Simulation summary

ordered Mg0.75Zn0.25O (100) [I4/mmm] (8.5 Å film) was studied in DFT (PBE), where its surface energy per unit area equals 0.8 J m⁻². Within DFT (PBEsol), Ti2AlC MAX phase (10-10) [P63/mmc] (10.6 Å film) (remark: doubtful: it includes the strain energy of another functional's geometry) is found to have a surface energy per unit area of 3.0 J m⁻².